{"compound": "AlNiCuB2", "space_group": "#65", "system": "superlattice with a 1 + 1 repeat", "method": "PBEsol", "density of states within about 0.4 eV of the Fermi level [states/eV per atom]": 0.309}
{"compound": "CoW", "space_group": "#51", "method": "LDA", "density of states within about 0.4 eV of the Fermi level [states/eV per atom]": 0.923}
{"compound": "Ir2GaGe", "space_group": "P21/c", "system": "2 + 2 superlattice", "method": "r2SCAN", "density of states within about 0.4 eV of the Fermi level [states/eV per atom]": 0.271}
{"compound": "MoCr5", "space_group": "Cmmm", "method": "r2SCAN+rVV10", "density of states within about 0.4 eV of the Fermi level [states/eV per atom]": 0.687}
{"compound": "Ti2Co3Ir3", "space_group": "R-3m", "system": "1 + 1 superlattice", "method": "r2SCAN", "remark": "doubtful: a missing or small moment may come from starting with too little spin, or none", "density of states within about 0.4 eV of the Fermi level [states/eV per atom]": 0.987}
{"compound": "Ga4AsPSb2", "space_group": "#12", "system": "superlattice with a 1 + 1 repeat", "method": "HSE06", "density of states within about 0.4 eV of the Fermi level [states/eV per atom]": 0.349}
{"compound": "RuB", "space_group": "#187", "method": "TPSS", "density of states within about 0.4 eV of the Fermi level [states/eV per atom]": 0.306}
{"compound": "Sc2LaSi", "space_group": "#63", "method": "r2SCAN", "density of states within about 0.4 eV of the Fermi level [states/eV per atom]": 1.210}
{"compound": "Pd3Mo", "space_group": "#139", "method": "r2SCAN", "density of states within about 0.4 eV of the Fermi level [states/eV per atom]": 0.760}
{"compound": "AlHf3", "space_group": "#59", "method": "rMS-RPBEl", "density of states within about 0.4 eV of the Fermi level [states/eV per atom]": 0.803}
{"compound": "BiCuCa", "space_group": "#216", "method": "WC", "density of states within about 0.4 eV of the Fermi level [states/eV per atom]": 0.100}
{"compound": "ordered RhAl0.5Ga0.5", "space_group": "#225", "system": "superlattice with a 1 + 1 repeat", "method": "PBEsol", "density of states within about 0.4 eV of the Fermi level [states/eV per atom]": 0.400}
{"compound": "Al2Lu6CO", "space_group": "#123", "system": "superlattice with a 1 + 1 repeat", "method": "vdW-DF-C09", "density of states within about 0.4 eV of the Fermi level [states/eV per atom]": 0.456}
{"compound": "CdHgSe2", "space_group": "P4/mmm", "system": "1 + 1 superlattice", "method": "r2SCAN", "density of states within about 0.4 eV of the Fermi level [states/eV per atom]": 0.287}
{"compound": "TaSeS", "space_group": "#160", "system": "superlattice with a 1 + 1 repeat", "method": "MS-B86bl", "density of states within about 0.4 eV of the Fermi level [states/eV per atom]": 0.475}
{"compound": "AuAg", "space_group": "#51", "system": "superlattice with a 3 + 3 repeat", "method": "MS2", "remark": "doubtful: the k-mesh, or the interpolation on it, may be too coarse", "density of states within about 0.4 eV of the Fermi level [states/eV per atom]": 0.277}